Crystal; Case; Theory; Remark; ⁴⁷Ti isotropic hyperfine coupling constant [MHz]; Axial component of the ⁴⁷Ti hyperfine tensor, (A∥ − a_iso)/2 [MHz]; C_Q(⁴⁷Ti) [MHz]; Voronoi atomic spin population ρ [electrons]
rutile (titania); Hg_Ti defect, charge -1, spin 1/2, about Ci symmetry, nucleus: Ti with 6 O at 1.83 to 2.00 Å, 3.0 Å from the atom with the most spin, mean of 2 alike; PBEsol on HSE06 geometries; this charge is never the stable one; 0.94; -0.14; 28.7; -0.007